First-principles data

Task: estimate the rSCAN result for Lu3Zr (Pm-3m) (on the lattice of Sc3Zr).
Answer: calculated band gap 0.00 eV

Task: estimate the PBEsol result for CaMg3Ta2N6 (P1).
Answer: transverse speed of sound in a polycrystal 2.824 km/s and elastic Debye temperature 392.4 K

Q: What does GLLB-SC give for OsNaCsO4 (I-4) (ε_biax = -1.5% in the (100) plane, all other strains zero)?
A: The calculated smallest direct gap is 2.413 eV.

Q: What does MACE-MPA-0 (machine-learned potential) give for Ca6S5Se (C2/m) (-3% strain along [100], no Poisson relaxation)?
A: The energy relative to the unstrained cell is 7.272 meV/atom and the uniaxial stress, positive in tension is -3.321 GPa.